Simulation summary

formula	system	method	remark	energy relative to AbC AccA stacking [meV per unit cell]	perpendicular distance between facing atomic planes of neighbouring layers [Å]	out-of-plane potential difference (top minus bottom, in vacuum) [mV]
antiparallel bilayer of GaSe-type AlSe on SnS2 with its upper layer shifted 7/12 of the cell's long diagonal from AbC CbbC stacking	letters read from the bottom, capitals for anions, all layers strained to one lattice, AbC AccA stacking at 1/3	r2SCAN+rVV10	not checked against measurements	12.03	3.296	57.8
bilayer of GaSe-type GaInSe2 (Se-Ga-In-Se from the bottom) on ZrSe2 with its upper layer shifted 1/6 of the cell's long diagonal from AbC CbbC stacking	letters read from the bottom, capitals for anions, all layers strained to one lattice, AbC AccA stacking at 1/3	r2SCAN+rVV10	not checked against measurements	49.10	3.531	-176.2